DFT results

| crystal | space group | functional | result |
|---|---|---|---|
| RbPdPu₂S₄ | Cmcm | r2SCAN | m(Pd) -0.33 μB; m(Pu) 4.60 μB |
| V₃ZnC | Cmcm | r2SCAN | resistivity × MFP, worst axis 45.8 ×10⁻¹⁶ Ω m² |
| Cu3Al | I4/mmm | r2SCAN | C11 161 GPa; C12 149 GPa; C13 144 GPa; C33 170 GPa; C44 95.3 GPa; C66 107 GPa |
| MgAu4 | Imma | r2SCAN | reflectance at a wavelength of 450 nm 59 %; reflectance at a wavelength of 550 nm 63 %; reflectance at a wavelength of 633 nm 80 %; reflectance at a wavelength of 650 nm 82 % |
| NiRhO2 | Pmmm | r²SCAN+U | mean Bader basin volume V_Bader of Ni 10.5 Å3; mean Bader basin volume V_Bader of Rh 13.9 Å3; mean Bader basin volume V_Bader of O 9.3 Å3 |
| KNiScS₃ | P2₁/m | r2SCAN | electron effective mass along [101] 1.3 m_e; electron effective mass m_e* along the b direction 3.0 m_e |
| PbVF₆ | P-1 | r²SCAN+U | number of electrons in occupied 2p states per F atom 5.5; normalized first moment of the occupied F 2p projected density of states about the VBM -4.24 eV |
| Ca₂Ni₃CuSi₄ | P-4m2 | r2SCAN | Im ε_inter at ħω = 0.5 eV 89; Im ε_inter at ħω = 0.75 eV 45; Im ε_inter at ħω = 1 eV 30; Im ε_inter at ħω = 1.25 eV 18; Im ε_inter at ħω = 1.5 eV 14; Im ε_inter at ħω = 2 eV 11 |
| Sr₃Ag₂Ge₄ | C2/m | r2SCAN | avg. Im ε_inter for λ from 800 to 2500 nm 15 |
| Sc5Rh4Si6 | Immm | r2SCAN | volume 16.3 Å³/atom |
| YRh₂Al₁₀ | Cmcm | r2SCAN | C11 226 GPa; C12 70.1 GPa; C13 73.1 GPa; C22 245 GPa; C23 63.2 GPa; C33 211 GPa |
| CaLaAgZn | F-43m | r2SCAN | Im ε_inter at ħω = 3 eV 6.2; Im ε_inter at ħω = 5 eV 4.9 |
| Y₂Mg₃Cu₄ | C2/m | r2SCAN | DOS at E_F 0.49 per eV per atom |
| La9CSb5O4 | P4/n | HSE06 | calculated band gap E_g 0.00 eV |
| alpha-dibismuth trimolybdenum dodecaoxide | - | r2SCAN | C46 -0.6 GPa |
| ZnB₂C₈N₈ (zinc tetracyanoborate) | P-3m1 | r²SCAN+rVV10 shifted to the HSE06 gap | n_⊥c (λ = 589 nm) 1.63; n (E ∥ c, λ = 589 nm) 1.65 |
| ZrIrSi | Pnma | r2SCAN | C_abs/V of a small sphere in water (400–700 nm) 11 μm²/μm³; C_abs/V of a small sphere in water (700–1350 nm) 3.5 μm²/μm³ |
| YMgGa₂ | P4/mmm | r2SCAN | Im ε_inter at ħω = 3 eV 11; Im ε_inter at ħω = 5 eV 8.0 |
| BaPd₂As | I4₁/amd | r²SCAN+rVV10 | minimum palladium–arsenic bond distance d_min 2.41 angstrom; minimum barium–palladium bond distance d_min 3.52 angstrom |
| BaAg2SiSe3S | Cm | r²SCAN+rVV10 | b-axis hole effective mass 0.39 m_e; hole mass 9° off the ab-plane normal 0.40 m_e; m_h* (9° from a) 0.70 m_e |
| LiNbO₂ (lithium niobite) | R3m | r²SCAN shifted to the HSE06 gap | n_⊥c (λ = 589 nm) 3.46; n (E ∥ c, λ = 589 nm) 2.17 |
| K₃Er₃ZrS₈ | R-3m | r²SCAN+rVV10 | zz component of the K electric-field-gradient tensor in its principal axis system -2.12 ×10²¹ V/m²; η_Q(K) 0.32; K NQCC (absolute value) 3.09 MHz; highest K NQR frequency 1.57 MHz; zz component of the Zr electric-field-gradient tensor in its principal axis system 1.13 ×10²¹ V/m²; η_Q(Zr) 0.00 |
| La₃Fe | P-1 | r2SCAN | formation energy per atom 0.18 eV atom⁻¹ |
| Pd₈AlBi₂ | C2/m | r2SCAN | Fermi-level density of states g(E_F) in the presence of SOC 0.36 per eV per atom |